According to HSE, a W atom occupying a Ti lattice site (site 2 of 2) in Ti₃CrN₄ [Pmmm, No. 47] (1 in every 12 substituted) has an energy of substitution of 3.8 eV.